Rb (Im-3m) by PBEsol+D3 => density of states within about 0.2 eV of the Fermi energy 0.886 states/eV per atom, mean Fermi velocity ⟨v_F⟩ 7.293 10⁵ m/s, Hill-averaged shear modulus G_H 1.33 GPa, Hill Young's modulus E_H 3.55 GPa, c11 4.22 GPa, c12 3.17 GPa [expt.: shear modulus 0.912 GPa (bcc (A2)), Young's modulus 2.35 GPa (bcc), C11 2.96 GPa (single crystal, 298 K), C12 2.5 GPa (cubic, single crystal, 170 K)]
intermetallic Gd2AgZn (P4/mmm) by optB88-vdW+U+SOC => density of states within about 0.2 eV of the Fermi energy 0.711 states/eV per atom, maximum site-projected spin moment 6.980 μ_B, largest absolute orbital contribution to an atom's magnetic moment 0.005 μ_B
intermetallic Au4Ga3Bi3 (P3m1), -1% biaxial strain in the (0001) plane by r2SCAN+SOC => density of states within about 0.2 eV of the Fermi energy 0.405 states/eV per atom
intermetallic Ir7In (Fm-3m) by WC (remark: doubtful) => density of states within about 0.2 eV of the Fermi energy 0.782 states/eV per atom
rock-salt YSe (Fm-3m), -1.6% uniaxial strain along [001] by LDA => density of states within about 0.2 eV of the Fermi energy 0.466 states/eV per atom, mean Fermi velocity ⟨v_F⟩ 8.788 10⁵ m/s, E_strain 4.134 meV/atom, uniaxial stress σ (positive in tension) -3.911 GPa
intermetallic Mg3NbAu4 (P4/mmm), +2% biaxial strain in the (001) plane by MS-PBEl (remark: doubtful: the k-mesh, or the interpolation on it, may be too coarse) => density of states within about 0.2 eV of the Fermi energy 0.400 states/eV per atom
α-Fe, +3% biaxial strain in the (110) plane by LDA => density of states within about 0.2 eV of the Fermi energy 0.981 states/eV per atom, mean Fermi velocity ⟨v_F⟩ 4.116 10⁵ m/s, spin polarization around the Fermi energy 39.96 %, maximum site-projected spin moment 2.068 μ_B, MAE (positive for easy axis) -0.033 meV/atom, MCA energy density (+ easy axis, − easy plane) -0.482 MJ/m³ [expt.: unstrained Fe (Im-3m): magnetic anisotropy constant 0.048 MJ/m³ (298 K); unstrained Fe (α, Im-3m): ordered moment 2.175 μB (for Fe, 300 K, spin moment)]
intermetallic Ti3MoAl2 (P4/mmm), at 4 GPa by r²SCAN => density of states within about 0.2 eV of the Fermi energy 0.608 states/eV per atom
HgInAs (C2/m) by PBEsol => density of states within about 0.2 eV of the Fermi energy 0.335 states/eV per atom
Ti3Sn (Cmcm), at 8 GPa by OFR2 => density of states within about 0.2 eV of the Fermi energy 0.869 states/eV per atom
niobium molybdenum silicide (Nb5MoSi2) (P-4m2), on the lattice of V5MoSi2 by LDA => density of states within about 0.2 eV of the Fermi energy 0.778 states/eV per atom
tantalum sulfide (TaS) (P63/mmc) by r2SCAN+rVV10 => density of states within about 0.2 eV of the Fermi energy 0.579 states/eV per atom, mean Fermi velocity ⟨v_F⟩ 6.509 10⁵ m/s
manganese boride (Mn2B) (I4/mcm), -1.5% uniaxial strain along [100] by AM05 => density of states within about 0.2 eV of the Fermi energy 0.816 states/eV per atom
intermetallic Fe6IrGa (R-3m) by r2SCAN+rVV10 => density of states within about 0.2 eV of the Fermi energy 0.493 states/eV per atom, spin polarization around the Fermi energy -30.02 %, maximum site-projected spin moment 2.976 μ_B
intermetallic MnCo2Al3 (P4/mmm) by PBEsol => density of states within about 0.2 eV of the Fermi energy 0.497 states/eV per atom, spin polarization around the Fermi energy -18.71 %, Hill-averaged shear modulus G_H 107.8 GPa, Hill Young's modulus E_H 268.2 GPa, c11 300.8 GPa, c12 115.0 GPa
IrPtW2Mo3Ti (Pm) by LDA => density of states within about 0.2 eV of the Fermi energy 0.976 states/eV per atom
TiMoSe2Te2 (P3m1), +2.4% biaxial strain in the (0001) plane by vdW-DF-cx (remark: doubtful: the average over energy may be far from the value at the Fermi level itself, and can even change the other way) => density of states within about 0.2 eV of the Fermi energy 0.354 states/eV per atom
molybdenum titanium selenide (Mo2TiSe6) (P-31m), on the lattice of Zr2TiSe6 by LDA => density of states within about 0.2 eV of the Fermi energy 0.941 states/eV per atom, spin polarization around the Fermi energy -4.79 %, maximum site-projected spin moment 0.219 μ_B
Ni (Fm-3m), +1.5% biaxial strain in the (110) plane by PBEsol+SOC => density of states within about 0.2 eV of the Fermi energy 1.707 states/eV per atom, maximum site-projected spin moment 0.618 μ_B, largest absolute orbital contribution to an atom's magnetic moment 0.046 μ_B [expt.: unstrained Ni (fcc, Fm-3m): ordered moment 0.6 μB (for Ni, 0 K, neutron diffraction)]
GeTl2S4 (C2/m) by vdW-DF-cx => density of states within about 0.2 eV of the Fermi energy 0.192 states/eV per atom
hexagonal close-packed Pd by MGGAC => density of states within about 0.2 eV of the Fermi energy 2.162 states/eV per atom, mean Fermi velocity ⟨v_F⟩ 2.616 10⁵ m/s
intermetallic Ca2PdAu3In2 (P3m1), at 2 GPa by r²SCAN => density of states within about 0.2 eV of the Fermi energy 0.450 states/eV per atom
intermetallic Au2Cu3NiIn2 (Amm2) by PBEsol => density of states within about 0.2 eV of the Fermi energy 0.366 states/eV per atom
Zr6AgAu (Pm-3), on the lattice of Ti6AgAu by HSE06 => density of states within about 0.2 eV of the Fermi energy 0.649 states/eV per atom
intermetallic Sc3Sn (Pm-3m), on the lattice of Ti3Sn by vdW-DF-C09 => density of states within about 0.2 eV of the Fermi energy 1.387 states/eV per atom, mean Fermi velocity ⟨v_F⟩ 2.281 10⁵ m/s
barium iron bismuth oxide (Ba2FeBiO6) (Fm-3m) by MS-B86bl (remark: not the ground state) => density of states within about 0.2 eV of the Fermi energy 0.056 states/eV per atom, spin polarization around the Fermi energy 74.88 %, maximum site-projected spin moment 2.721 μ_B
lanthanum palladium copper oxide (La2PdCuO6) (R-3), +3% biaxial strain in the (0001) plane by WC => density of states within about 0.2 eV of the Fermi energy 0.539 states/eV per atom
B2 AlPd, +1.6% biaxial strain in the (001) plane by PBEsol => density of states within about 0.2 eV of the Fermi energy 0.320 states/eV per atom, mean Fermi velocity ⟨v_F⟩ 10.35 10⁵ m/s
YNiMn (Pmma) by PBEsol+SOC => density of states within about 0.2 eV of the Fermi energy 1.232 states/eV per atom
Co4NiCu3 (R-3m), +1% biaxial strain in the (10-10) plane by r²SCAN => density of states within about 0.2 eV of the Fermi energy 0.793 states/eV per atom, spin polarization around the Fermi energy -63.71 %, maximum site-projected spin moment 1.934 μ_B
intermetallic RuNi3 (Pm-3m) by PBEsol+SOC => density of states within about 0.2 eV of the Fermi energy 1.801 states/eV per atom
hcp Pt (P63/mmc) by GW (G0W0@PBEsol) => density of states within about 0.2 eV of the Fermi energy 1.790 states/eV per atom